Calculated properties

According to r2SCAN with HSE06 band edges, a S-for-C substitution in monoclinic B4C (#8) (Wyckoff 2a site, 6-fold coordinated by B, mean neighbour distance 1.74 Å) has a most positive stable charge state of 2 e and a q_min (lowest stable charge state) of -2 e.

At the r2SCAN-D4//ωB97X-D3(BJ) level, the gas-phase dissociative ionization e⁻ + SbH2(iPr) → SbH2 + iPr⁺ + 2 e⁻ (remark: not checked against measurements) shows a thermochemical threshold at 0 K of 9.28 eV.

At the hybrid DFT (HSE06) level, an O vacancy near the interface of Al2O3 on 4H-SiC(0001) (1.8 Å into the amorphous Al2O3 from interface 2, the C face, (000-1), of 4H-SiC against Al2O3, at a site bonded to 3 Al, Fermi level at the VBM of 4H-SiC, against O2 molecules) (remark: one site in one model; not checked against measurements) shows an E_form(q = +1) of 4.91 eV, an E_form(q = 0) of 6.09 eV and an E_form(q = -1) of 8.51 eV.

According to one-shot HSE06 on r2SCAN+rVV10 orbitals and geometries, free-standing TiO2 in the rutile structure (P42/mnm, (110) slab, thickness = 4 cation layers) (equilibrium in-plane lattice, per-area values based on the as-cut area, adsorbate-free) (remark: not checked against measurements; these methods wrongly put other TiO2 phases below rutile) has a relative energy with respect to the bulk rutile phase (P42/mnm) of 132.2 meV per cation.

At the HSE06 on r2SCAN geometries level, an O atom (bonded to 2 In and 2 Zn; 3.02 Å from the defect) at an O vacancy holding one H (charge +1; as H on metal; the missing O was bonded to 2 In and 2 Zn; nearest metals In at 1.9 Å, Zn at 1.9 Å, In at 2.4 Å, Zn at 2.4 Å and Zn at 3.7 Å) in a-In–Ga–Zn–O with cation ratio In:Ga:Zn = 2:1:3 (remark: such values missed their lab check; a learned potential made the glass) shows a nuclear quadrupole coupling constant C_Q of ¹⁷O of -2.70 MHz.

At the RPBE//rev-vdW-DF2 level, the reaction 3 Pt(MeCp)(CH3)3(g) + 1/2 Si2Cl6(g) → Pt3Si(s) + 3 cyclo[C(CH2)CHCHCHCH](g) + 9/4 C2H4(g) + 9/2 CH4(g) + 3 HCl(g) (remark: this method missed its lab check, putting depositions too far uphill) shows an electronic contribution to the reaction energy of -1.47 eV, a Gibbs free energy of reaction at 200 °C and 1 bar partial pressure of each gas of -7.96 eV, a Gibbs free energy of reaction at 300 °C and 1 bar partial pressure of each gas of -9.16 eV and a Gibbs free energy of reaction at 400 °C and 1 bar partial pressure of each gas of -10.34 eV.

At the DFT (r2SCAN) level, Mg_Ni at the Σ3 (112)[1-10] STGB in CsCl-type NiAl (substitutional at a Ni site 2.4 Å from the GB plane, one solute per 0.80 nm²) (remark: not checked against measurements) shows a ΔE_seg from a substitutional site in bulk NiAl (negative = attractive) of 0.05 eV.

At the RPBE-D3//r2SCAN+rVV10 level, SiHCl3 on Si(100)-(2×1) with each dimer atom capped by a single H (molecular adsorption, coverage 0.85 nm⁻²) (remark: not checked against measurements) shows an electronic adsorption energy ΔE_ads, exothermic negative of -0.30 eV.

According to PBE0-D3(BJ)//ωB97X-D3(BJ), the gas-phase dissociative electron attachment e⁻ + BH(NHMe)2 → B(NHMe)2⁻ + H (remark: not checked against measurements) has a thermochemical threshold at 0 K of 4.37 eV.

According to PBEsol on rescaled r2SCAN cells, amorphous TiN (without spin) (remark: not checked against measurements; a learned potential made the glass) has a density of 4.86 g/cm^3.

At the r2SCAN+rVV10 level, Cl on Se's site in 2H-WSe2 (P63/mmc) (remark: this charge state isn't settled) shows a shortest Cl–W separation, defect charge 0 of 2.50 Å and a chlorine displacement from the lattice site in the 0 charge state of 0.08 Å.

According to transition-state theory on HSE06-D3(BJ)//r2SCAN+rVV10, MoO2Cl2 adsorbed on a full inhibitor layer of 1,2-ethanedithiol (bound by ethanedithiol + OH* → C2H5S2* + H2O; 2.7 per nm²), less one molecule per cell, on amorphous Al2O3 with 7.2 OH per 100 Å² of surface (1.11 nm² surface unit cell) (remark: not checked against measurements; one patch of a glass that a learned potential made; the slab has a lower form; with estimated vibrations) has an activation energy for molecular desorption from the Arrhenius equation at 400 °C of 1.63 eV, a log10[k_des,mol (s⁻¹)] at 250 °C of 3.1, a log10[k_des,mol (s⁻¹)] at 400 °C of 6.6 and a log10[k_des,mol (s⁻¹)] at 550 °C of 8.8.

At the RPBE//r2SCAN+rVV10 level, the reaction Hf* + 4 F* + 3 SiCl4(g) → Hf vacancy + HfFCl3(g) + 3 SiFCl3(g) at a top Hf atom (originally bonded to 6 F) on (100) surface of HfF4 (surface unit cell of 1.52 nm²) (remark: r2SCAN+rVV10 missed its lab check on which materials etch) shows a ΔE_rxn per atom removed (overall reaction) of 0.08 eV.

According to ωB97M-V//ωB97X-D3(BJ), the gas-phase dissociation dmae⁺ (rearranged) → (CH3)2NCH2CH2 + O⁺ (parent molecule: 2-dimethylaminoethoxyl radical) (remark: not checked against measurements; unsure, as CCSD(T) disagrees) has a D(0 K) of 12.99 eV.

At the ωB97M(2)//PBE0-D3(BJ) level, the gas-phase reaction ZrCl3(NEt2) → ZrCl2(NEt2) + Cl (remark: not checked against measurements) shows a bond dissociation enthalpy at 298 K of 488.8 kJ mol⁻¹.

At the r2SCAN ΔSCF on r2SCAN+rVV10 geometries level, a Cl atom (bonded to Ti, and to In of the surface) of intact adsorbed TiCl4 on a-InGaZnO4 functionalized with OH at 6.9 groups/nm² (adsorption density 0.86 nm⁻²) (remark: its lab check passed, but had no case like this; one small patch, and a learned potential made the glass; the surface is metastable, as it has a lower form; a bond of the surface opens) shows a Cl 2p3/2 binding energy (referenced to the vacuum level of the adsorbate-free surface, calibrated to one measured line) of 203.93 eV.